Computed values

Task: estimate the r²SCAN result for Mn₂GaAl in P4/mmm.
Answer: magnetization M 0.00 μ_B/atom

Task: estimate the r2SCAN+rVV10 result for Na₁₁LiCd₆Ge₆S₂₄ in P1.
Answer: magnetization M 0.00 μ_B/atom

Q: What does r²SCAN give for AlSi₆ in Imma?
A: The magnetization M is 0.00 μ_B/atom.

Q: What does r2SCAN+U+rVV10 give for Hg₂MnF₆ in C2/m?
A: The magnetization M is 0.51 μ_B/atom.

Task: estimate the r²SCAN result for SrZr₂VN₅ in P2₁/m (remark: the magnetic order is undecided).
Answer: magnetization M 0.00 μ_B/atom

Task: estimate the r2SCAN+rVV10 result for LiBeSbO4 in Pnma.
Answer: magnetization M 0.00 μ_B/atom

Task: estimate the r2SCAN+rVV10 result for Ni2GaAlS5 in P63mc.
Answer: magnetization M 0.00 μ_B/atom

Q: What does GGA-PBEsol give for Ba₂Ni₂CuN₂ in C2/c?
A: The magnetization M is 0.00 μ_B/atom.

Task: estimate the r2SCAN+rVV10 result for MgPdTe in F-43m.
Answer: magnetization M 0.00 μ_B/atom

Task: estimate the r²SCAN result for CuGa₂Si₂ in P-4m2.
Answer: magnetization M 0.00 μ_B/atom

Q: What does r²SCAN give for BaSiBi in P6₃/mmc?
A: The magnetization M is 0.00 μ_B/atom.

Task: estimate the r2SCAN+rVV10 result for CuGe₂O₅ in Pmma.
Answer: magnetization M 0.00 μ_B/atom

Task: estimate the r2SCAN+rVV10 result for LaW2As5 in P21/m.
Answer: magnetization M 0.00 μ_B/atom

Q: What does r²SCAN give for InGaTiO5 in Pnma?
A: The magnetization M is 0.00 μ_B/atom.

Task: estimate the r²SCAN result for NiGe₃ in P-1.
Answer: magnetization M 0.00 μ_B/atom

Task: estimate the r²SCAN result for SrInAlO₄ in P2₁/m.
Answer: magnetization M 0.00 μ_B/atom

Q: What does r²SCAN give for BaCr₂SnS₅ in P-1 (remark: the magnetic order is undecided)?
A: The magnetization M is 0.33 μ_B/atom.

Q: What does r2SCAN+rVV10 give for LaCuSiTe₄ in P2/c?
A: The magnetization M is 0.00 μ_B/atom.

Task: estimate the r²SCAN result for barium dicarbide in Cmce.
Answer: magnetization M 0.00 μ_B/atom

Task: estimate the r²SCAN result for Sc₂Co₃Ni₅ in P3m1 (remark: the magnetic order is undecided).
Answer: magnetization M 0.61 μ_B/atom

Task: estimate the r2SCANh result for X1 phase yttrium oxyorthosilicate.
Answer: magnetization M 0.00 μ_B/atom

Q: What does r2SCAN+rVV10 give for ScIrS3 in C2/m?
A: The magnetization M is 0.00 μ_B/atom.

Task: estimate the r2SCAN+rVV10 result for Ni₂MoSe₅ in P3m1 (remark: the magnetic order is undecided).
Answer: magnetization M 0.03 μ_B/atom

Q: What does r2SCAN+rVV10 give for MgRu₂O₆ in Pbcn?
A: The magnetization M is 0.00 μ_B/atom.

Task: estimate the HSE result for Mg₂AsBr in I-42d.
Answer: magnetization M 0.00 μ_B/atom

Q: What does r²SCAN give for GeB₄CO₆ in F-43m?
A: The magnetization M is 0.00 μ_B/atom.

Q: What does r²SCAN give for TiVCrSb₃ in P-6c2?
A: The magnetization M is 0.00 μ_B/atom.

Task: estimate the r2SCAN+U result for FePdTeO6 in P312.
Answer: magnetization M 0.00 μ_B/atom

Q: What does r2SCAN+rVV10 give for Mo3N4 in Pbcn?
A: The magnetization M is 0.00 μ_B/atom.

Task: estimate the r²SCAN result for BaZn₃O₄ in Pmc2₁.
Answer: magnetization M 0.00 μ_B/atom

Task: estimate the r2SCAN+rVV10 result for BiSb₂S₅ in Ama2.
Answer: magnetization M 0.00 μ_B/atom

Q: What does r2SCAN+rVV10 give for WS₄ in Ama2?
A: The magnetization M is 0.00 μ_B/atom.